PBEsol run on MgYAuAg (F-43m), (110) surface, 7.3 Å film finished: near-Fermi-level density of states (DOS, window half-width ≈ 0.2 eV) = 0.632 states/eV per atom
r2SCAN run on ScPdCuSn (F-43m, No. 216), (110) slab, t_film = 9.1 Å finished: near-Fermi-level density of states (DOS, window half-width ≈ 0.2 eV) = 0.445 states/eV per atom
PBEsol run on Ti2Al3 (I4/mmm, No. 139), (100) slab, t_film = 7.0 Å finished: near-Fermi-level density of states (DOS, window half-width ≈ 0.2 eV) = 0.723 states/eV per atom
HSE12s run on HfVGa, (100) film, about 9 Å thick (on the ordered crystal's own axes), with In for the outermost Ga finished: near-Fermi-level density of states (DOS, window half-width ≈ 0.2 eV) = 0.686 states/eV per atom
PBEsol run on Ag2In3 (C2/m, No. 12), (110) slab, t_film = 9.0 Å (remark: doubtful) finished: near-Fermi-level density of states (DOS, window half-width ≈ 0.2 eV) = 0.372 states/eV per atom
HSE06 run on SrAl, film with its surfaces parallel to the (10-10) planes, thickness t ≈ 12 Å finished: near-Fermi-level density of states (DOS, window half-width ≈ 0.2 eV) = 0.647 states/eV per atom
rev-vdW-DF2 run on ZrCoSi (Pnma, No. 62), (100) slab, t_film = 16.0 Å finished: near-Fermi-level density of states (DOS, window half-width ≈ 0.2 eV) = 0.767 states/eV per atom
r2SCAN run on AgCu7 (P4/mmm, No. 123), (110) slab, t_film = 3.7 Å finished: near-Fermi-level density of states (DOS, window half-width ≈ 0.2 eV) = 0.305 states/eV per atom